{"compound": "Fe2IrRh6", "space_group": "C2/m, no. 12", "method": "BEEF-vdW", "magnetic moment [μB per atom]": 0.62}
{"compound": "BaCuMnSe3", "space_group": "Cmcm", "method": "r2SCAN", "density of states within about 0.4 eV of the Fermi level [states/eV per atom]": 0.479, "spin polarisation near the Fermi level [%]": 70.78, "largest spin moment on one atom [μB]": 4.251}
{"compound": "Gd6AsO8", "space_group": "Cm, no. 8", "system": "widely separated impurity pair", "method": "r2SCAN", "remark": "doubtful: the cells may differ in a second way, such as a distortion that only some of them made, so their differences needn't come from the stated change", "interaction energy of the pair (negative for attraction) [eV]": -4.841}
{"compound": "YHBrI", "space_group": "P-3m1, no. 164", "system": "2D sheet, layer count 2", "method": "MS0", "electron affinity [eV]": 2.69}
{"compound": "Ti3TaMn2", "system": "(101) film, about 11 Å thick (on the ordered crystal's own axes), with Cu for the outermost Mn", "method": "HSE06", "density of states within about 0.2 eV of the Fermi level [states/eV per atom]": 0.623}
{"compound": "Zr5MnSb3", "space_group": "P63/mcm, no. 193", "system": "W(Zr) (8-fold site), sublattice concentration 1/20", "method": "PBEsol+DMFT", "largest lasting moment of a d shell in the paramagnet [μB]": 3.007, "largest instantaneous moment of a d shell [μB]": 3.301}
{"compound": "ReSeTe", "space_group": "P-1", "method": "MACE-MPA-0+D3(BJ) (machine-learned potential)", "lowest optical phonon at the zone centre (negative if imaginary) [cm⁻¹]": 78.94}
{"compound": "Li4TeO5", "space_group": "P-1, no. 2", "system": "N(O) (site 5 of 5), sublattice concentration 1/20", "method": "PBEsol+D3(BJ)", "net spin moment of the cell [μB]": 0.996, "largest spin moment on one atom [μB]": 0.527}